{"compound": "Zn4Se3S", "space_group": "P-43m", "system": "temperature: 600, bands: hse06, doping: 19", "method": "Boltzmann transport at a constant relaxation time (r2SCAN's bands fitted to HSE06's, with spin-orbit coupling)", "Seebeck coefficient with 10¹⁹ electrons per cm³ at 600 K from the bands alone [μV/K]": -163, "conductivity mass with 10¹⁹ electrons per cm³ at 600 K [mₑ]": 0.18, "complexity factor with 10¹⁹ electrons per cm³ at 600 K": 0.9, "peak power factor with electrons at 600 K for 10 fs [μW/(cm K²)]": 4.3, "peak power factor with electrons at 600 K for 10 fs along the best axis [μW/(cm K²)]": 4.3, "ratio of the best axis's peak power factor with electrons at 600 K to the worst axis's at that doping": 1.0}
{"compound": "Ge8Se7S", "space_group": "P-1, #2", "system": "temperature: 600, bands: hse06, doping: 19", "method": "Boltzmann transport at a constant relaxation time (r2SCAN's bands fitted to HSE06's, with spin-orbit coupling)", "Seebeck coefficient with 10¹⁹ electrons per cm³ at 600 K from the bands alone [μV/K]": -432, "conductivity mass with 10¹⁹ electrons per cm³ at 600 K [mₑ]": 0.35, "complexity factor with 10¹⁹ electrons per cm³ at 600 K": 8.2, "peak power factor with electrons at 600 K for 10 fs [μW/(cm K²)]": 49.9, "peak power factor with electrons at 600 K for 10 fs along the best axis [μW/(cm K²)]": 72.3, "ratio of the best axis's peak power factor with electrons at 600 K to the worst axis's at that doping": 2.3}
{"compound": "CdAlSbTe", "space_group": "R3m", "system": "temperature: 600, bands: hse06, doping: 19", "method": "Boltzmann transport at a constant relaxation time (r2SCAN's bands fitted to HSE06's, with spin-orbit coupling)", "Seebeck coefficient with 10¹⁹ electrons per cm³ at 600 K from the bands alone [μV/K]": -360, "conductivity mass with 10¹⁹ electrons per cm³ at 600 K [mₑ]": 0.25, "complexity factor with 10¹⁹ electrons per cm³ at 600 K": 5.8, "peak power factor with electrons at 600 K for 10 fs [μW/(cm K²)]": 64.6, "peak power factor with electrons at 600 K for 10 fs along the best axis [μW/(cm K²)]": 77.6, "ratio of the best axis's peak power factor with electrons at 600 K to the worst axis's at that doping": 2.1}
{"compound": "CdAlSbSe", "space_group": "R3m, #160", "system": "temperature: 600, bands: hse06, doping: 19", "method": "Boltzmann transport at a constant relaxation time (r2SCAN's bands fitted to HSE06's, with spin-orbit coupling)", "Seebeck coefficient with 10¹⁹ electrons per cm³ at 600 K from the bands alone [μV/K]": -153, "conductivity mass with 10¹⁹ electrons per cm³ at 600 K [mₑ]": 0.17, "complexity factor with 10¹⁹ electrons per cm³ at 600 K": 0.8, "peak power factor with electrons at 600 K for 10 fs [μW/(cm K²)]": 4.0, "peak power factor with electrons at 600 K for 10 fs along the best axis [μW/(cm K²)]": 5.1, "ratio of the best axis's peak power factor with electrons at 600 K to the worst axis's at that doping": 1.4}
{"compound": "Cu2HgSiSe2S2", "space_group": "C2", "system": "temperature: 600, bands: hse06, doping: 19", "method": "Boltzmann transport at a constant relaxation time (r2SCAN's bands fitted to HSE06's, with spin-orbit coupling)", "Seebeck coefficient with 10¹⁹ electrons per cm³ at 600 K from the bands alone [μV/K]": -178, "conductivity mass with 10¹⁹ electrons per cm³ at 600 K [mₑ]": 0.21, "complexity factor with 10¹⁹ electrons per cm³ at 600 K": 0.8, "peak power factor with electrons at 600 K for 10 fs [μW/(cm K²)]": 4.6, "peak power factor with electrons at 600 K for 10 fs along the best axis [μW/(cm K²)]": 5.5, "ratio of the best axis's peak power factor with electrons at 600 K to the worst axis's at that doping": 1.9}
{"compound": "La2MgNiO6", "space_group": "R-3, #148", "system": "temperature: 600, bands: hse06, doping: 19", "method": "Boltzmann transport at a constant relaxation time (r2SCAN's bands fitted to HSE06's, with spin-orbit coupling)", "Seebeck coefficient with 10¹⁹ electrons per cm³ at 600 K from the bands alone [μV/K]": -498, "conductivity mass with 10¹⁹ electrons per cm³ at 600 K [mₑ]": 1.33, "complexity factor with 10¹⁹ electrons per cm³ at 600 K": 2.4, "peak power factor with electrons at 600 K for 10 fs [μW/(cm K²)]": 30.5, "peak power factor with electrons at 600 K for 10 fs along the best axis [μW/(cm K²)]": 33.6, "ratio of the best axis's peak power factor with electrons at 600 K to the worst axis's at that doping": 1.2}
{"compound": "Al2SnTe", "space_group": "I-42d, #122", "system": "temperature: 600, bands: hse06, doping: 19", "method": "Boltzmann transport at a constant relaxation time (r2SCAN's bands fitted to HSE06's, with spin-orbit coupling)", "Seebeck coefficient with 10¹⁹ electrons per cm³ at 600 K from the bands alone [μV/K]": -420, "conductivity mass with 10¹⁹ electrons per cm³ at 600 K [mₑ]": 0.44, "complexity factor with 10¹⁹ electrons per cm³ at 600 K": 5.2, "peak power factor with electrons at 600 K for 10 fs [μW/(cm K²)]": 66.7, "peak power factor with electrons at 600 K for 10 fs along the best axis [μW/(cm K²)]": 74.7, "ratio of the best axis's peak power factor with electrons at 600 K to the worst axis's at that doping": 1.5}
{"compound": "Pb2Sb2Te4S", "space_group": "P-3m1, #164", "system": "temperature: 600, bands: hse06, doping: 19", "method": "Boltzmann transport at a constant relaxation time (r2SCAN's bands fitted to HSE06's, without spin-orbit coupling)", "Seebeck coefficient with 10¹⁹ electrons per cm³ at 600 K from the bands alone [μV/K]": -331, "conductivity mass with 10¹⁹ electrons per cm³ at 600 K [mₑ]": 0.22, "complexity factor with 10¹⁹ electrons per cm³ at 600 K": 5.1, "peak power factor with electrons at 600 K for 10 fs [μW/(cm K²)]": 47.3, "peak power factor with electrons at 600 K for 10 fs along the best axis [μW/(cm K²)]": 49.6, "ratio of the best axis's peak power factor with electrons at 600 K to the worst axis's at that doping": 1.2}
{"compound": "chalcopyrite AgInS2", "space_group": "I-42d", "system": "temperature: 600, bands: hse06, doping: 19", "method": "Boltzmann transport at a constant relaxation time (r2SCAN's bands fitted to HSE06's, with spin-orbit coupling)", "Seebeck coefficient with 10¹⁹ electrons per cm³ at 600 K from the bands alone [μV/K]": -174, "conductivity mass with 10¹⁹ electrons per cm³ at 600 K [mₑ]": 0.20, "complexity factor with 10¹⁹ electrons per cm³ at 600 K": 0.8, "peak power factor with electrons at 600 K for 10 fs [μW/(cm K²)]": 4.4, "peak power factor with electrons at 600 K for 10 fs along the best axis [μW/(cm K²)]": 4.6, "ratio of the best axis's peak power factor with electrons at 600 K to the worst axis's at that doping": 1.0}
{"compound": "Bi2Te2Se", "space_group": "R-3m", "system": "temperature: 600, bands: hse06, doping: 19", "method": "Boltzmann transport at a constant relaxation time (r2SCAN's bands fitted to HSE06's, with spin-orbit coupling)", "Seebeck coefficient with 10¹⁹ electrons per cm³ at 600 K from the bands alone [μV/K]": -307, "conductivity mass with 10¹⁹ electrons per cm³ at 600 K [mₑ]": 0.22, "complexity factor with 10¹⁹ electrons per cm³ at 600 K": 5.7, "peak power factor with electrons at 600 K for 10 fs [μW/(cm K²)]": 29.1, "peak power factor with electrons at 600 K for 10 fs along the best axis [μW/(cm K²)]": 38.4, "ratio of the best axis's peak power factor with electrons at 600 K to the worst axis's at that doping": 3.8}
{"compound": "Ga4SnSb2Te", "space_group": "I-42m", "system": "temperature: 600, bands: hse06, doping: 19", "method": "Boltzmann transport at a constant relaxation time (r2SCAN's bands fitted to HSE06's, with spin-orbit coupling)", "Seebeck coefficient with 10¹⁹ electrons per cm³ at 600 K from the bands alone [μV/K]": -241, "conductivity mass with 10¹⁹ electrons per cm³ at 600 K [mₑ]": 0.13, "complexity factor with 10¹⁹ electrons per cm³ at 600 K": 3.9, "peak power factor with electrons at 600 K for 10 fs [μW/(cm K²)]": 36.5, "peak power factor with electrons at 600 K for 10 fs along the best axis [μW/(cm K²)]": 36.7, "ratio of the best axis's peak power factor with electrons at 600 K to the worst axis's at that doping": 1.0}
{"compound": "ScInSe2", "space_group": "R-3m, #166", "system": "temperature: 600, bands: hse06, doping: 19", "method": "Boltzmann transport at a constant relaxation time (r2SCAN's bands fitted to HSE06's, with spin-orbit coupling)", "Seebeck coefficient with 10¹⁹ electrons per cm³ at 600 K from the bands alone [μV/K]": -443, "conductivity mass with 10¹⁹ electrons per cm³ at 600 K [mₑ]": 0.73, "complexity factor with 10¹⁹ electrons per cm³ at 600 K": 3.5, "peak power factor with electrons at 600 K for 10 fs [μW/(cm K²)]": 45.2, "peak power factor with electrons at 600 K for 10 fs along the best axis [μW/(cm K²)]": 64.5, "ratio of the best axis's peak power factor with electrons at 600 K to the worst axis's at that doping": 6.0}
{"compound": "MgCdGe2P4", "space_group": "I-4", "system": "temperature: 600, bands: hse06, doping: 19", "method": "Boltzmann transport at a constant relaxation time (r2SCAN's bands fitted to HSE06's, with spin-orbit coupling)", "Seebeck coefficient with 10¹⁹ electrons per cm³ at 600 K from the bands alone [μV/K]": -425, "conductivity mass with 10¹⁹ electrons per cm³ at 600 K [mₑ]": 0.43, "complexity factor with 10¹⁹ electrons per cm³ at 600 K": 5.7, "peak power factor with electrons at 600 K for 10 fs [μW/(cm K²)]": 58.1, "peak power factor with electrons at 600 K for 10 fs along the best axis [μW/(cm K²)]": 59.3, "ratio of the best axis's peak power factor with electrons at 600 K to the worst axis's at that doping": 1.1}
{"compound": "wurtzite-stannite Cu2HgSiS4", "system": "temperature: 600, bands: hse06, doping: 19", "method": "Boltzmann transport at a constant relaxation time (r2SCAN's bands fitted to HSE06's, with spin-orbit coupling)", "Seebeck coefficient with 10¹⁹ electrons per cm³ at 600 K from the bands alone [μV/K]": -216, "conductivity mass with 10¹⁹ electrons per cm³ at 600 K [mₑ]": 0.28, "complexity factor with 10¹⁹ electrons per cm³ at 600 K": 0.9, "peak power factor with electrons at 600 K for 10 fs [μW/(cm K²)]": 5.5, "peak power factor with electrons at 600 K for 10 fs along the best axis [μW/(cm K²)]": 8.5, "ratio of the best axis's peak power factor with electrons at 600 K to the worst axis's at that doping": 3.5}
{"compound": "Sb2TeSe2", "space_group": "R3m, #160", "system": "temperature: 600, bands: hse06, doping: 19", "method": "Boltzmann transport at a constant relaxation time (r2SCAN's bands fitted to HSE06's, with spin-orbit coupling)", "Seebeck coefficient with 10¹⁹ electrons per cm³ at 600 K from the bands alone [μV/K]": -208, "conductivity mass with 10¹⁹ electrons per cm³ at 600 K [mₑ]": 0.25, "complexity factor with 10¹⁹ electrons per cm³ at 600 K": 1.0, "peak power factor with electrons at 600 K for 10 fs [μW/(cm K²)]": 8.3, "peak power factor with electrons at 600 K for 10 fs along the best axis [μW/(cm K²)]": 32.7, "ratio of the best axis's peak power factor with electrons at 600 K to the worst axis's at that doping": 1.1}
{"compound": "Ga2SiTe", "space_group": "I-42d", "system": "temperature: 600, bands: hse06, doping: 19", "method": "Boltzmann transport at a constant relaxation time (r2SCAN's bands fitted to HSE06's, with spin-orbit coupling)", "Seebeck coefficient with 10¹⁹ electrons per cm³ at 600 K from the bands alone [μV/K]": -434, "conductivity mass with 10¹⁹ electrons per cm³ at 600 K [mₑ]": 0.30, "complexity factor with 10¹⁹ electrons per cm³ at 600 K": 10.9, "peak power factor with electrons at 600 K for 10 fs [μW/(cm K²)]": 73.1, "peak power factor with electrons at 600 K for 10 fs along the best axis [μW/(cm K²)]": 79.3, "ratio of the best axis's peak power factor with electrons at 600 K to the worst axis's at that doping": 1.3}